BaSrTaSnO$_6$ [P4mm, tetragonal], 1 + 1 superlattice
functional: AM05
density of states within about 0.4 eV of the Fermi energy: 0.240 states/eV per atom

CoCuP$_4$ [P-1, triclinic]
functional: GGA-PBE
density of states within about 0.4 eV of the Fermi energy: 0.221 states/eV per atom

ordered W$_{0.5}$Mo$_{0.5}$Ru$_3$ [P-6m2, hexagonal]
functional: r²SCAN
density of states within about 0.4 eV of the Fermi energy: 0.934 states/eV per atom

Fe2Co2NiPd [P3m1], 2 + 2 superlattice
functional: GGA-PBEsol
density of states within about 0.4 eV of the Fermi energy: 1.228 states/eV per atom
spin polarization near the Fermi level: -54.79 %
maximum local spin moment: 2.617 μ_B